DFT results

Task: estimate the r2SCAN meta-GGA result for barium monosilicide (Cmcm).
Answer: average interband ε₂ between 800 and 2500 nm 9.7

Task: estimate the r2SCAN meta-GGA result for CuNbSi (P4/nmm).
Answer: Im ε_inter at ħω = 0.5 eV 54, Im ε_inter at ħω = 0.75 eV 44, Im ε_inter at ħω = 1 eV 41, Im ε_inter at ħω = 1.25 eV 36, Im ε_inter at ħω = 1.5 eV 27 and Im ε_inter at ħω = 2 eV 22

Q: What does r2SCAN meta-GGA give for Sc3CrGa3Ge2 (P-62m)?
A: The orbital-resolved DOS at EF for Sc 3d (eV⁻¹ per Sc atom) is 0.46, the orbital-resolved DOS at EF for Cr 3d (eV⁻¹ per Cr atom) is 0.50, the orbital-resolved DOS at EF for Ga 4s (eV⁻¹ per Ga atom) is 0.017, the orbital-resolved DOS at EF for Ga 4p (eV⁻¹ per Ga atom) is 0.12, the orbital-resolved DOS at EF for Ge 4s (eV⁻¹ per Ge atom) is 0.016 and the orbital-resolved DOS at EF for Ge 4p (eV⁻¹ per Ge atom) is 0.087.

Q: What does r2SCAN meta-GGA give for RhCuAuIn (Pmmm)?
A: The unscreened Drude plasma energy is 4.73 eV, the minimum principal-axis bare plasma energy ħω_p,min is 3.38 eV, the LSPR quality factor −ε′/ε″ (λ = 633 nm) is 0.06, the fraction of incident sunlight absorbed by an opaque specimen is 42 %, the T_lum (film thickness 10 nm) is 29 % and the spectral extent of optical hyperbolicity is 0.00 eV.

Task: estimate the r²SCAN+U result for Na3Mn(CO3)(PO4) (P21/m).
Answer: elastic stiffness constant C11 97.3 GPa, elastic stiffness constant C12 27.3 GPa, elastic stiffness constant C13 46.3 GPa, elastic stiffness constant C22 118 GPa, elastic stiffness constant C23 51.9 GPa and elastic stiffness constant C33 149 GPa

Task: estimate the r2SCAN meta-GGA result for PdRhCa (Imma).
Answer: electric field gradient (EFG) Vzz at calcium nuclei -0.36 ×10²¹ V/m², calcium electric field gradient (EFG) asymmetry parameter 0.00, absolute value of the nuclear quadrupole coupling constant of calcium 0.352 MHz, maximum calcium nuclear quadrupole resonance (NQR) frequency 0.075 MHz, electric field gradient (EFG) Vzz at rhodium nuclei -4.34 ×10²¹ V/m² and rhodium electric field gradient (EFG) asymmetry parameter 0.68

Q: What does r²SCAN+rVV10 give for Sr2P2S6·10H2O (P-1)?
A: The minimum H–O interatomic distance is 0.98 Å, the minimum P–S interatomic distance is 2.00 Å and the minimum Sr–O interatomic distance is 2.47 Å.

Q: What does r²SCAN+rVV10 give for PtCOCl₂ (P4₂/m)?
A: The convex hull distance ΔE_hull is 104 meV atom⁻¹, the cohesive energy of the solid is 4.54 eV per atom, the volumetric mass density is 4.69 g/cm³ and the DFT+SOC formation energy is -0.669 eV per atom.

Q: What does r²SCAN+rVV10 give for La3Pt2 (R-3m)?
A: The average volume per atom is 31.5 Å³/atom.

Task: estimate the r2SCAN meta-GGA result for GaCo₂MnN (P4/mmm).
Answer: saturation magnetization 1.10 T and spin polarization at EF -56 %

Task: estimate the r2SCAN meta-GGA result for Zn₃CuSc₂ (Pmm2).
Answer: CIE L* 77, a* coordinate in CIELAB color space 8, CIE b* 9 and C* (CIELAB color) 12

Task: estimate the r²SCAN+rVV10 result for SnLiCsBr₆ (P312).
Answer: energy separation between the two highest valence bands 0.00 eV